DFT results

N (Immm, orthorhombic) (at 1.5 GPa) was studied in LAK, where its electron effective mass equals 1.76 m_e.

Al5GaSbAs5 (Pmm2, orthorhombic) was studied in r2SCAN, where its volume equals 23.8 Å³/atom.

Within SCAN+rVV10, MoNbSe4 (Cmm2, orthorhombic) is found to have a volume of 21.5 Å³/atom.

HgZn4Te5 (R3m) (-1% uniaxial strain along [0001]) was studied in HSE06, where its calculated band gap equals 1.34 eV.

Within MACE-MPA-0 (machine-learned potential), Zr2NiSbP (P63/mmc) is found to have a bulk modulus of 136 GPa.

Sn2HgCdS4 (I-42m, tetragonal) was studied in PBEsol, where its formation energy equals -0.25 eV/atom.

Within PET-OMAD-S+D3(BJ) (machine-learned potential), BeMg2Te3 (Cmc21) is found to have a formation energy of -0.58 eV/atom.

Within rev-vdW-DF2, CoW6Ta (P4/mmm, tetragonal) (with the lattice vectors of TaW6Mo) is found to have a magnetic moment of 0.21 μB/atom.

Within PBEsol, Pt3Co (I4/mmm, tetragonal) is found to have a formation energy of -0.04 eV/atom.

InSn2AgTe4 (Imma, orthorhombic) (Imma-type order, 62% pairs of dissimilar atoms) was studied in r2SCAN, where its density equals 6.792 g/cm³, its mean distance to the nearest neighbour equals 3.073 Å, its lattice constant a equals 8.771 Å, its lattice constant b equals 12.34 Å and its lattice constant c equals 8.771 Å.

Within LDA, Ga2In2N2AsSb (C2, monoclinic) is found to have a density of states within about 0.2 eV of the Fermi level of 0.083 states/eV per atom.

Pt2WMoNbSi6 (P1, triclinic) (P1-type order, 0% pairs of dissimilar atoms) was studied in optB88-vdW, where its calculated band gap equals 0.00 eV.

Within HSE06, PtBiS (P213) is found to have a bulk modulus of 108 GPa.

CrMn2Fe (Fm-3m) was studied in rSCAN (remark: doubtful), where its density of states within about 0.2 eV of the Fermi level equals 0.620 states/eV per atom, its mean Fermi velocity equals 1.692 10⁵ m/s, its spin polarisation near the Fermi level equals 82.39 % and its largest spin moment on one atom equals 3.284 μB.

Within r2SCAN, BiPb2LaO6 (R-3, rhombohedral) is found to have a density of 8.571 g/cm³, a mean distance to the nearest neighbour of 2.231 Å, a lattice constant a of 6.287 Å, a lattice constant c of 14.57 Å and a mean distance from the Pb site to its 3 nearest neighbours of 2.544 Å.

Within vdW-DF, La6SbBi5 (C2/m) is found to have a density of states within about 0.4 eV of the Fermi level of 0.192 states/eV per atom.